First-principles data

otherwise H-covered Si(110), band of the antisymmetric Si-Cl stretch of Cl bonded to Si (one mode per cell) at the reacting site after the step SiHCl3(g) → SiHCl2* + Cl* (at two bonded surface atoms (bare Si and bare Si)), 1.3 nm² cell by r2SCAN+rVV10 (remark: the product may have lower forms) => avg. bond length (stretching bonds) 2.053 angstrom, longitudinal Cartesian force constant between the bonded atoms 14.5 eV/Å²
bixbyite In2O3 (space group Ia-3), Si on In's site, S6-symmetric In site, charge +1, no free-carrier scattering, 1e20 defects/cm³ by HSE06 (partly with r2SCAN force constants) + T-matrix and Boltzmann transport (remark: the same calculation in r2SCAN missed its lab check on dopants that give free carriers) => κL (300 K, defect mass perturbation only) 12.3 W m⁻¹ K⁻¹
InGaZnO₄ in the amorphous phase, H atom (of a hydroxyl; nearest O at 0.970 and 2.23 Å; its O has Zn at 2.00 Å (which has 4 O), In at 2.17 Å (5 O)) at interstitial H (charge +1; as a hydroxyl; nearest metals Zn at 2.4 Å, Ga at 2.5 Å, In at 2.8 Å, In at 2.9 Å and Zn at 2.9 Å) by DFT (r2SCAN) (remark: such values missed their lab check, which had only other elements; a learned potential made the glass; includes a lasting rearrangement of the glass) => ²H QCC (C_Q) 0.285 MHz, quadrupolar asymmetry parameter ηQ 0.02
OH-terminated α-cristobalite SiO₂(101) (4.9 single silanols/nm²), etch step (*CH2)2(*O)SiF + H(g) → (*CH2)(*O)SiHF + *CH2• (H• breaking the Si-C back bond, from the Si side; CH2 in place of two of the site's O neighbours), 1.63 nm² cell by ωB97M-V//r2SCAN+rVV10 with a CCSD(T) cluster correction (remark: this method missed its lab check on barriers; semilocal DFT tends to lower or remove radicals' barriers) => Ea from the adsorbed state 0.88 eV, ETS relative to the separated reactants 0.89 eV, reverse activation barrier, Ea,rev 0.71 eV, max_(i<j) (Ej − Ei) along the reaction path 0.89 eV
clean Ge(001) 2×1, neutral Sb atom on Ge's site, 1.28 nm² cell by r2SCAN+rVV10 (remark: this method missed its lab check) => layer-9-to-top-layer segregation energy, negative values favour segregation -1.22 eV, E_seg(9→2), negative = favourable -0.60 eV, E_seg(9→3), inter-row site, negative = favourable -0.42 eV, segregation energy to the 3rd atomic layer from the 9th, under a dimer row (negative = energetically favored) -0.37 eV, layer-9-to-layer-4 segregation energy, inter-row position, negative values favour segregation -0.36 eV, E(layer 4, under a dimer row) − E(layer 9) -0.32 eV
Si₃N₄(0001) (β phase, NH₂: 6.0 nm⁻², NH: 6.0 nm⁻²), surface N atom (bonded to 2 Si, and to Al of the adsorbate; 1.4 Å below the adsorbate-free surface's top heavy atom) beside the adsorbed product of the step N-H* + AlMe3 → N-AlMe2* + CH4, coverage 0.67 per nm² by HSE06 ΔSCF on r2SCAN+rVV10 geometries (remark: its lab check passed, but had no case like this; the product may have lower forms) => N 1s XPS peak position on a binding-energy scale zeroed at the adsorbate-free surface's vacuum level and calibrated with one measured line 399.88 eV, ΔEB(N 1s) relative to the substrate line -0.56 eV
CH3CH(CH3)NH2 adsorbed on Al/Ni-terminated NiAl(110) by detailed balance with unit sticking on rev-vdW-DF2 (remark: this method missed its lab check on binding energies) => log10 of the thermal desorption rate constant k_des in s⁻¹ at 200 °C 5.6, log10 of the thermal desorption rate constant k_des in s⁻¹ at 300 °C 7.5, log10 of the thermal desorption rate constant k_des in s⁻¹ at 400 °C 8.8
clean (0001) surface of ruthenium, reaction Hf(OtBu)4 → C16H35HfO4* + H* (by C-H scission; Hf(OtBu)4 = tetrakis(tert-butoxo)hafnium) at a full inhibitor layer of acetylacetone (enol) (bound by Hacac → C5H7O2* + ½ H2; 2.5 per nm²), 1.57 nm² cell by r2SCAN+rVV10 (remark: not checked against measurements; the inhibitors move aside, over an unknown barrier) => apparent activation energy relative to the separated reactants 0.83 eV, activation barrier relative to the adsorbed state 2.04 eV, increase in TS energy caused by the inhibitor, relative to the uninhibited surface, each at its best site 3.15 eV, energy change of reaction from isolated reactants to adsorbed products 0.52 eV